{"formula": "HfZrSn2S6Se2", "sg": "P3m1", "case": "1 + 1 superlattice", "xc": "PBE+D3(BJ)", "formation energy [eV per atom]": -1.0}
{"formula": "Au1 Cs1 Te1", "sg": "Pmma, orthorhombic", "xc": "r2SCAN", "remark": "doubtful: it includes the strain energy of another functional's geometry", "formation energy [eV per atom]": -0.8}
{"formula": "Ag1 As2 Ba2 Co1", "sg": "Pmm2, orthorhombic", "xc": "MACE-MPA-0 (machine-learned potential)", "formation energy [eV per atom]": -0.6}
{"formula": "Fe2Pt4CuNi", "sg": "Pmma", "case": "2 + 2 superlattice", "xc": "PBE", "formation energy [eV per atom]": -0.2}
{"formula": "defect chalcopyrite HgAl₂S₄", "xc": "MACE-MPA-0 (machine-learned potential)", "formation energy [eV per atom]": -0.8}
{"formula": "Cu1 Ga1 S1 Se1", "sg": "I2₁2₁2₁, orthorhombic", "case": "3 + 3 superlattice", "xc": "PBE", "formation energy [eV per atom]": -0.5}
{"formula": "Co3SiGe", "sg": "P-6m2", "case": "3 + 3 superlattice", "xc": "PBEsol", "formation energy [eV per atom]": -0.3}
{"formula": "Cu3 Ir1", "sg": "R-3m, rhombohedral", "xc": "LDA", "remark": "doubtful: it includes the strain energy of another functional's geometry", "formation energy [eV per atom]": 0.1}
{"formula": "K1 Li1 Nb2 O6", "sg": "R3, rhombohedral", "xc": "PBEsol", "formation energy [eV per atom]": -2.6}
{"formula": "Mg6 O4 S1 Se1", "sg": "P-3m1, trigonal", "case": "1 + 1 superlattice", "xc": "SCAN", "remark": "doubtful: it includes the strain energy of another functional's geometry", "formation energy [eV per atom]": -2.3}
{"formula": "Br3 Cl3 Cs2 W1", "sg": "R-3m, rhombohedral", "case": "2 + 2 superlattice", "xc": "PBE", "formation energy [eV per atom]": -1.3}
{"formula": "W6ReMo", "sg": "Pmmm", "case": "2 + 2 superlattice", "xc": "PBE", "formation energy [eV per atom]": 0.1}
{"formula": "MoB4", "sg": "Immm", "xc": "PBEsol", "formation energy [eV per atom]": -0.2}
{"formula": "C1 N1 Nb1 V1", "sg": "Pm, monoclinic", "xc": "PBEsol", "formation energy [eV per atom]": -0.7}
{"formula": "Ge1 Hf1 O8 Si1 Sn1", "sg": "Cmmm, orthorhombic", "case": "2 + 2 superlattice", "xc": "PBEsol", "formation energy [eV per atom]": -2.4}
{"formula": "La1 Th1 Zn4", "sg": "Pmma, orthorhombic", "case": "2 + 2 superlattice", "xc": "LDA", "remark": "doubtful: it includes the strain energy of another functional's geometry", "formation energy [eV per atom]": -0.3}
{"formula": "I1 Mg1 P1 Zn1", "sg": "Pm, monoclinic", "case": "3 + 3 superlattice", "xc": "SevenNet-l3i5 (machine-learned potential)", "formation energy [eV per atom]": -0.6}
{"formula": "cubic LaAlO3", "sg": "Pm-3m", "xc": "SevenNet-0 (machine-learned potential)", "formation energy [eV per atom]": -3.3, "lab value": "La2Al2O6 (R-3c): formation enthalpy = -3588 kJ/mol, or -3.7185 eV/atom (298 K)"}
{"formula": "Nb1 Ni1 Si4 Zr2", "sg": "Pm, monoclinic", "xc": "PBEsol", "remark": "doubtful: it includes the strain energy of another functional's geometry", "formation energy [eV per atom]": -0.7}
{"formula": "ordered ZrS₀.₅Se₁.₅", "sg": "P-3m1, trigonal", "xc": "rVV10", "formation energy [eV per atom]": -1.2}
{"formula": "MoWRu4Co2", "sg": "P-6m2", "case": "1 + 1 superlattice", "xc": "revPBE", "formation energy [eV per atom]": 0.1}
{"formula": "KAgTa2O6", "sg": "P4/mmm", "case": "2 + 2 superlattice", "xc": "MACE-MPA-0 (machine-learned potential)", "formation energy [eV per atom]": -2.5}
{"formula": "As1 Cd1 Mg2 P1", "sg": "P-4m2, tetragonal", "case": "2 + 2 superlattice", "xc": "PBE+D3", "formation energy [eV per atom]": -0.4}
{"formula": "Al1 As1 Ga3 P2 Sb1", "sg": "Cm, monoclinic", "case": "3 + 3 superlattice", "xc": "PET-OMat-S (machine-learned potential)", "formation energy [eV per atom]": -0.3}